Calculated properties

formula, space group, system, functional, vacuum work function [eV]
ZrTaAg(100), "P4/nmm, tetragonal", 8.5 Å film, r2SCAN+rVV10, 3.75
CaPd2Sn, -, "thin film exposing the (001) face, about 11 Å thick (on the ordered crystal's own axes), with Cd for the outermost Ca", HSE12, 4.31